{"compound": "orthorhombic LiAgCuTaTe₄", "space_group": "P222, orthorhombic", "method": "PBEsol", "remark": "doubtful", "hole mass (harmonic mean over directions) [m_e]": 0.457}
{"compound": "Mg3BeC4N8", "space_group": "I222", "method": "PBEsol", "remark": "doubtful", "hole mass (harmonic mean over directions) [m_e]": 1.389}
{"compound": "monoclinic Sn₂PtS₄Se₂", "space_group": "Cm, monoclinic", "method": "MS-PBEl", "remark": "doubtful", "hole mass (harmonic mean over directions) [m_e]": 0.609}
{"compound": "Sc2AlInN4", "space_group": "Pm", "method": "r2SCAN", "remark": "doubtful", "hole mass (harmonic mean over directions) [m_e]": 2.096}
{"compound": "monoclinic indium(III) oxide", "space_group": "C2/m, monoclinic", "method": "PBEsol", "hole mass (harmonic mean over directions) [m_e]": 1.179}
{"compound": "monoclinic Hf₂Sn₃S₉Se", "space_group": "Cm, monoclinic", "method": "TASK", "hole mass (harmonic mean over directions) [m_e]": 1.062}
{"compound": "monoclinic CsRbH₂Br₃Cl", "space_group": "C2, monoclinic", "method": "SCAN+rVV10", "hole mass (harmonic mean over directions) [m_e]": 1.164, "energy of mixing from CsRbH2Cl4 and CsRbH2Br4 in the I422 structure [meV/atom]": -2.138}
{"compound": "orthorhombic InSb₃S₆", "space_group": "Cmc2₁, orthorhombic", "method": "r2SCAN+D3(BJ)", "remark": "doubtful", "hole mass (harmonic mean over directions) [m_e]": 1.164}
{"compound": "Ir4BiAs3S4", "space_group": "R3", "method": "mBJ", "hole mass (harmonic mean over directions) [m_e]": 0.664}
{"compound": "monoclinic Ga₄Al₂AsSb₅", "space_group": "C2, monoclinic", "method": "r2SCAN+D3(BJ)-ATM", "hole mass (harmonic mean over directions) [m_e]": 0.127}
{"compound": "monoclinic Al₃BAs₂P₂", "space_group": "Cm, monoclinic", "method": "r2SCAN", "hole mass (harmonic mean over directions) [m_e]": 0.291, "shear modulus (Hill average) [GPa]": 58.56, "Young's modulus (Hill average) [GPa]": 145.1, "energy of mixing from Al3BAs4 and Al3BP4 in the Cm structure [meV/atom]": -6.700, "Poisson's ratio (Hill average)": 0.239, "Vickers hardness (empirical estimate) [GPa]": 8.843}
{"compound": "triclinic Rb₂Al₂As₂O", "space_group": "P-1, triclinic", "method": "HSE06", "remark": "doubtful", "hole mass (harmonic mean over directions) [m_e]": 0.472}